triclinic Fe8Ca7BTe8O48 (space group P1)
functional: r²SCAN+U
E_f: -1.78 eV per atom

monoclinic VTaTh2N6 (space group P2_1/c)
functional: DFT (r2SCAN)
net spin moment: 0.00 μB per atom

orthorhombic Os2Pr(100) (space group Ama2)
functional: r²SCAN+rVV10
γ_surf: 1.95 J m⁻²

orthorhombic Fe6HfSi6 (space group Immm), elements: metals
functional: DFT (r2SCAN)
ΔE for the lowest-energy site swap of two unlike atoms: 1.71 eV

monoclinic BiO5As (space group C2/c)
functional: hybrid DFT (HSE06)
calculated energy gap: 2.39 eV

monoclinic Mo3MgF20(100) (space group C2/m)
functional: HSE06, as a correction to r²SCAN+U+rVV10
HSE06-calculated ionization energy (IE): 11.75 eV
electron affinity χ of the lowest-energy surface calculated with HSE06: 6.36 eV

orthorhombic Rb2NO2Br (space group Pmc2_1)
functional: HSE06+D3
calculated energy gap: 4.42 eV

tetragonal Al2Fe4WTi (space group P4/mmm), neutral iron-site vacancy (V_Fe), in the iron-rich limit
functional: DFT (r2SCAN)
formation enthalpy: 1.72 eV

monoclinic MoSi2O7 (space group P2/c)
functional: r²SCAN+U+rVV10
shear modulus μ: 37 GPa
Young modulus: 86 GPa

monoclinic tricalcium uranate (space group P2_1/c)
functional: DFT (r2SCAN)
compression modulus: 113 GPa

hexagonal Au8PdRh6Ru9 (space group P-62m)
functional: DFT (r2SCAN)
compression modulus: 225 GPa

tetragonal Ca4Sr4Ba4H5F19(112) (space group P-42m)
functional: DFT (r2SCAN)
γ_surf: 0.42 J m⁻²

hexagonal Zr4SiC3 (space group P6_3/mmc)
functional: DFT (r2SCAN)
E_f: -0.94 eV per atom

tetragonal copper(I) tetrafluoroborate (space group I-4)
functional: hybrid DFT (HSE06)
E_f: -2.42 eV per atom

tetragonal LiSr4P3O12 (space group I-42d)
functional: DFT (r2SCAN)
net spin moment: 0.00 μB per atom

triclinic GaSe2 (space group P-1), hydrogen interstitial (H_i)
functional: the study of a defect (r²SCAN+rVV10, against HSE06's band edges)
ΔH_f of the defect at E_F = E_VBM + E_g/2 in its most favorable growth limit: 0.56 eV